First-principles data

According to hybrid DFT (HSE06), an ordinary near-interfacial Si–Si bond in a SiO₂-on-Si₀.₇₅Ge₀.₂₅(001) stack (Si₀.₇₅Ge₀.₂₅ strained to a_∥ = a_Si) (1.6 Å deep in Si₀.₇₅Ge₀.₂₅ from interface 1, site coordinated by 1 O and 3 Si) (remark: one site in one model) has a shortest distance across the site, Si-Si (charge state +1) of 2.71 Å.